Calculated properties

compound, space group, system, measured, theory, remark, average electron effective mass [m_e]
PbGe3Se4, "Pm, No. 6", -, -, rev-vdW-DF2, doubtful, 0.23
In3GaP4, "Cm, No. 8", -0.5% (100) biaxial strain, -, DFT-PBE, -, 0.06
MgSnO2, "Pm, No. 6", -, -, PBE+D3(BJ), -, 0.59
WMoTe4, -, "free-standing 2D crystal, uniaxial Δa/a_0 = +3%, with a the shortest lattice vector", -, DFT-PBE, "doubtful: the k-points may have missed a band edge, or a crossing of bands", 0.40
AgCuO, Cmcm, -, -, PBE+D3(BJ), -, 3.46
vacancy-ordered double perovskite Rb2TeCl6, "Fm-3m, No. 225", -1.2% (001) biaxial strain, -, AM05, -, 0.63
Cd4BeZnSe2Te4, "P3m1, No. 156", -, -, GLLB-SC, -, 0.11
SnGeSi4N8, "Pm, No. 6", -, -, GFN1-xTB (tight binding), doubtful, 1.64
BiSbSTe2, "R3m, No. 160", -, -, DFT (LDA), -, 0.32
Li2MgSi2O6, R-3, -, -, DFT-PBE, -, 0.44
chalcopyrite-type ZnSiP2, -, keeping the ZnGeP2 lattice, unstrained ZnSiP2 (I-42d): electron mass 0.4 m_e (single crystal), GLLB-SC, doubtful, 0.34
PbMgFeH6, "F-43m, No. 216", pressurized to 12 GPa, -, DFT-PBEsol, doubtful: the gap is so narrow that the bands may be inverted, 0.59